Simulation summary

With r2SCAN, we obtain for wöhlerite (Na2Ca4ZrNbSi4O17F) an avg. Bader charge (Na) of 0.89 e, an avg. Bader charge (Ca) of 1.64 e, an avg. Bader charge (Zr) of 2.76 e, an avg. Bader charge (Nb) of 2.86 e, an avg. Bader charge (Si) of 3.32 e and an avg. Bader charge (O) of -1.55 e.